Simulation summary

Crystal	Case	Method	Remark	Energy of the atom in the fourth layer under a dimer row relative to the ninth layer [eV]
clean Si(001)-2×1 with its top two layers of Ge	neutral Te atom on Si's site, 2.36 nm² cell	RPBE//r2SCAN+rVV10	r2SCAN+rVV10 missed its lab check; includes a rearrangement of the surface; may include the trapping of the dopant's carrier; the dopant has lost some of that site's bonds	-0.93